With r2SCAN, we obtain for Ag1 Lu2 Pd1 (No. 123) (under uniaxial strain of +1% in the [110] direction) an a of 3.476 Å, a cell length c of 6.983 Å, a density of 11.10 g/cc, a mean NN distance of 2.982 Å, a d<sub>min</sub>(Pd–first shell) of 2.961 Å and a longest center-to-vertex distance in the Pd coordination polyhedron of 2.987 Å.

With PBEsol, we obtain for Mo2 Nb1 P4 Ta1 (No. 25) an incompressibility of 220 GPa.

Calculations on TiPdAu (I4mm) (-1% biaxial strain in the (110) plane) with MS0 yield a theoretical VBM–CBM gap of 0.00 eV.

With rVV10, we obtain for calcium perrhenate (CaRe<sub>2</sub>O<sub>8</sub>) (No. 164) a lowest Γ-point phonon frequency excluding acoustic modes (imaginary reported as negative) of 68.34 cm⁻¹.

Calculations on Ce1 Cu1 Ge1 (No. 194) with PET-OMat-S (machine-learned potential) yield a lowest Γ-point phonon frequency excluding acoustic modes (imaginary reported as negative) of 55.82 cm⁻¹.

Calculations on Al2 Si4 Ta3 (No. 5) with r2SCAN yield a density of 8.698 g/cc, a mean NN distance of 2.606 Å, an a of 4.827 Å, a unit-cell parameter b of 8.387 Å, a cell length c of 6.689 Å and a conventional unit cell angle β of 90.15 degrees.

With r2SCAN, we obtain for Ru1 Ta5 (No. 65) a volume per atom of 17.1 Å³/atom.

With vdW-DF2, we obtain for Li3AuCl4 (R3m) (remark: without LO-TO splitting) a highest-frequency Γ mode without LO–TO splitting of 421 cm⁻¹.

Calculations on NaGaSSe (I212121) with r2SCAN yield a formation energy per atom of -1.08 eV/atom.

With DD-RSH-CAM, we obtain for Be2 Cd2 S1 Te3 (No. 115) (at the lattice parameters of Be<sub>2</sub>Zn<sub>2</sub>STe<sub>3</sub>) a theoretical smallest direct gap of 2.067 eV.

Calculations on Ni1 Pt2 Zr1 (No. 123) with EAM (force field) (remark: doubtful: it relaxed to a cell whose proportions differ from the given one's by over 8%; without LO-TO splitting) yield a highest-frequency Γ mode without LO–TO splitting of 233 cm⁻¹.

Calculations on C4 Hf1 Si1 Ta2 (No. 156) with PBEsol yield a lowest Γ-point phonon frequency excluding acoustic modes (imaginary reported as negative) of 42.41 cm⁻¹.

With HSE06, we obtain for Mg1 Se1 Te4 Zn4 (No. 44) (under uniaxial strain of +2.4% in the [001] direction, other dimensions fixed) a theoretical VBM–CBM gap of 2.11 eV.

Calculations on K2 O6 Ta1 Zr1 (No. 225) with r2SCAN yield a DOS within ~0.2 eV of E<sub>F</sub> of 0.519 states/eV per atom.

With SOGGA, we obtain for Cs1 In2 K1 Pb2 (No. 99) an incompressibility of 16 GPa.

With PBE0, we obtain for Bi1 F5 K2 O1 (No. 107) (remark: without LO-TO splitting) a highest-frequency Γ mode without LO–TO splitting of 699 cm⁻¹.

Calculations on Li3 Na1 O4 Sr2 (No. 8) with mTASK (remark: doubtful) yield a m<sub>h</sub>* (harmonic average over directions) of 2.284 m0.

Calculations on Si4 Ti3 Zr1 (No. 8) (under uniaxial strain of -2% in the [100] direction) with HSE06 yield a theoretical VBM–CBM gap of 0.00 eV.

Calculations on rock-salt MgSe (Fm-3m) (-2% uniaxial strain along [111]) with LDA yield a lowest Γ-point phonon frequency excluding acoustic modes (imaginary reported as negative) of 206.9 cm⁻¹.

With r2SCAN, we obtain for tungsten triselenide (WSe<sub>3</sub>) (No. 221) a volume per atom of 29.7 Å³/atom.

Calculations on Ni1 Pt7 (No. 225) with PBEsol+SOC yield a DOS within ~0.2 eV of E<sub>F</sub> of 1.610 states/eV per atom, a maximum local spin moment of 0.783 μ_B and a maximum magnitude of the site-projected orbital moment of 0.057 μ_B.

With HSE06, we obtain for Cl6 In2 La1 Rb1 (No. 146) (under biaxial strain of -0.8% in the (10-10) plane) a theoretical VBM–CBM gap of 4.41 eV.

Calculations on Ge5 Si2 Sn1 (No. 35) with r2SCAN yield a formation energy per atom of 0.06 eV/atom.

With HSE06, we obtain for Al1 Si2 Y1 (No. 164) (remark: doubtful) a DOS within ~0.2 eV of E<sub>F</sub> of 0.275 states/eV per atom.